- ErTiGe, slab cut parallel to the (001) plane, ~8 Å thick, outermost Er replaced by La: r²SCAN (remark: doubtful) work function 2.66 eV
- LaRu (No. 194), (11-20) surface plane, 4.9 Å thick: HISS work function 2.14 eV
- ordered Ba0.5Sr0.5ZnSi0.5Sn0.5 (No. 156), (11-20) surface plane, 6.7 Å thick: vdW-DF2 work function 3.08 eV
- Sc5CoAg4 (No. 123), (110) surface plane, 9.2 Å thick: HSE (remark: doubtful) work function 3.50 eV
- MgTi2Ir2, slab cut parallel to the (101) plane, ca. 11 Å thick, in the ordered crystal's own setting, outermost Ir sites occupied by Rh: optB88-vdW work function 3.85 eV
- PdAsS (P213), (001) surface, 5.9 Å film: HSE (remark: doubtful: this k-mesh is coarse for a metal) work function 5.20 eV
- YZr5N6 (No. 12), (010) surface plane, 9.7 Å thick: HSE work function 2.53 eV
- Ag5Cu4 (Fmm2), (010) surface, 11.8 Å film: HSE12 work function 4.14 eV
- ScAuZnAl, slab cut parallel to the (110) plane, ~9 Å thick, outermost Zn replaced by Cd: HSE work function 4.13 eV
- FeZn2 (I41/amd), (001) surface, 21.8 Å film: HSE (remark: doubtful) work function 4.29 eV
- Sc5RuPd4 (No. 123), (110) surface plane, 6.9 Å thick: vdW-DF-C09 work function 3.45 eV
- Ti2W3, (0001) film, about 9 Å thick ({111} on the underlying cubic axes), with Al for the outermost Ti: r²SCAN work function 4.61 eV
- BaZnAl3 (No. 119), (100) surface plane, 13.4 Å thick: r2SCAN+SOC work function 3.50 eV
- WRu5, slab cut parallel to the (10-10) plane, approximately 8 Å in thickness, {11-20}-oriented in the parent hexagonal frame, cobalt in place of the outermost ruthenium: GGA-PBEsol work function 4.78 eV
- NaCrSe2 (No. 160), (11-20) surface plane, 9.3 Å thick: GGA-PBEsol work function 4.09 eV
- NiTa2Se6 (C2/m), sheet, 1 layer: r2SCAN+rVV10 work function 5.27 eV
- YbPb3 (No. 221), (111) surface plane, 11.1 Å thick: r2SCAN+SOC work function 3.71 eV
- BaPtZn3 (No. 36), (010) surface plane, 12.0 Å thick: GGA-PBEsol work function 3.00 eV
- Ca2ZnN2 (No. 139), (100) surface plane, 7.1 Å thick: LDA work function 2.58 eV
- D019 Fe3Ga (No. 194), (10-10) surface plane, 4.4 Å thick: GAM work function 4.43 eV
- YIr2P2, slab cut parallel to the (100) plane, ~8 Å thick, indexed on the ordered crystal's axes: LDA work function 4.50 eV
- VCr2Mn (No. 216), (110) surface plane, 10.0 Å thick: r²SCAN (remark: doubtful: the run may have ended in a false, metastable or unconverged electronic or spin state) work function 4.66 eV
- TaMo (P4/nmm), (100) surface, 9.6 Å film: GGA-PBEsol work function 4.00 eV
- MgZr6Bi2 (No. 189), (10-10) surface plane, 6.7 Å thick: LDA work function 3.30 eV
- Zn7Al (No. 139), (100) surface plane, 5.8 Å thick: r²SCAN work function 4.38 eV
- BaMnPtO6 (P312), (11-20) surface, 10.2 Å film: BLYP work function 5.27 eV
- MgHf2Ir3 (No. 123), (101) surface plane, 12.0 Å thick: HSE work function 3.50 eV
- Ti3RuZn2 (P4/mmm), (110) surface, 10.9 Å film: LDA work function 4.59 eV
- Co2PtNi3 (No. 166), (0001) surface plane, 18.5 Å thick: r²SCAN work function 4.78 eV
- La2AgCu (Pmn21), (010) surface, 15.0 Å film: HSE work function 2.44 eV
- Rb2NiAs2 (Cmcm), (100) surface, 13.5 Å film: r²SCAN work function 2.22 eV
- Ag4Cu, slab cut parallel to the (001) plane, thickness ≈ 9 Å, indexed as {111} in the underlying cubic cell: HSE work function 4.41 eV